DFT (LDA) gives Ti3PbO4H6 (space group Fm-3m) (under 12 GPa pressure) a volume of 8 Å³ per atom.
DFT (PBEsol) gives InCuLi2As2 (space group R3m) (under 10 GPa pressure) a volume of 16 Å³ per atom.
r²SCAN+D3(BJ) predicts that InGaN2 (space group R-3m) (at 16 GPa) has a volume of 10 Å³ per atom.
PET-OMAD-S+D3(BJ) (machine-learned potential) gives CuCs3O (space group P63/mmc) a volume of 33 Å³ per atom.
DFT (PBE) predicts that Mn3MoHf9P (space group P63/mmc) has a volume of 19 Å³ per atom.
MACE-MPA-0+D3(BJ) (machine-learned potential) gives LiHNb2O6 (space group R3) (under 1.5 GPa pressure) a volume of 10 Å³ per atom.
GFN1-xTB (tight binding) predicts that GeSi6C (space group Pm) (+0.8% uniaxial strain along [010]) has a volume of 19 Å³ per atom.
DFT (PBE) gives Sb2NAs (space group P-4m2) a volume of 25 Å³ per atom.